Computed values

[HSE06] Ba2YO4 (#139), using the Ba2InO4 cell parameters: near-Fermi-level density of states (DOS, window half-width ≈ 0.2 eV) = 0.794 states/eV per atom
[HISS] Mn2FeAl (#123), using the Mn2FeGa cell parameters (remark: doubtful: it relaxed to a cell whose proportions differ from the given one's by over 8%): near-Fermi-level density of states (DOS, window half-width ≈ 0.2 eV) = 0.247 states/eV per atom, near-EF spin polarization = -5.27 %, highest spin moment of any atom = 4.249 μB
[AM05] Pt2Cu5Ni (#139), biaxially strained by -1% in the (100) plane (remark: doubtful: the average over energy may be far from the value at the Fermi level itself, and can even change the other way): near-Fermi-level density of states (DOS, window half-width ≈ 0.2 eV) = 0.770 states/eV per atom
[PBEsol] YbNi4Cd (F-43m), -1% biaxial strain in the (111) plane: near-Fermi-level density of states (DOS, window half-width ≈ 0.2 eV) = 2.766 states/eV per atom, strain energy per atom = 2.403 meV atom⁻¹, average of the two in-plane principal stresses (tension taken as positive) = -2.942 GPa